Within optB88-vdW//rev-vdW-DF2, the reaction Mo(CH2CHCHCH2)3* → Mo(CH2CHCHCH2)2(CH2CHCCH2)* + H* on Mo(110) precovered with 11.4 O per nm² (1.75 nm² cell) (remark: the same calculation in rev-vdW-DF2 missed its lab check on clean surfaces' barriers; the layer has a lower arrangement that the search missed; the barrier may be far too high, as the path may not begin at the reactant's lowest pose; the layer rearranges into a higher form than its reference, and a lower one may exist; any barrier to entering the layer is left out) is found to have an energy of the transition state relative to the gas-phase reactant of -0.67 eV.
Within rev-vdW-DF2, the reaction RuCl2(CO)3* → RuCl(CO)3* + Cl* on Ru(0001) precovered with 11.8 Si per nm² (1.02 nm² cell) (remark: this method missed its lab check on clean surfaces' barriers; the layer has a lower arrangement that the search missed; an earlier saddle may be higher) is found to have an energy of the transition state relative to the gas-phase reactant of -3.34 eV and an energy of the transition state less that on the clean surface, both relative to the gas of 1.47 eV.